Simulation summary

compound	case	theory	remark	(0/2-) thermodynamic transition level below the conduction band edge [eV]	(0/2-) thermodynamic transition level above the valence band edge [eV]
O interstitial defect in a low-density amorphous InGaZnO4 network (5.53 g cm⁻³)	mean over sites	DD-PBE0	a learned potential made the glass; not checked against measurements, and a related check on crystals missed	1.57	2.05